Calculated properties

PBE force theorem predicts that Cs2Mn7As4Te2 [Cmm2, no. 35] (transition: Curie) has a Weiss constant θ from force-theorem Jij of -2261 K.